Computed values

[RPBE] Mn diffusion along the symmetrical [1-10] tilt boundary (Σ = 3, (112) boundary plane) in face-centred cubic Cu (remark: the same calculation in r2SCAN missed its lab check): energy difference between substitutional Mn and the most stable state of Mn there = 0.00 eV, relative energy of the substitutional Mn–vacancy pair on Cu sites, referenced to the most stable Mn state there = 0.68 eV, Mn interstitial(cy) energy relative to the Mn ground-state configuration there = 1.06 eV